Computed values

Cu2Co (space group Fm-3m), Ru-on-Co substitution, 12.5% Ru by PBEsol -> a-axis length 5.462 Å, average nearest-neighbor distance at the 8-coordinate dopant site 2.442 Å, change in cell volume per atom 1.626 %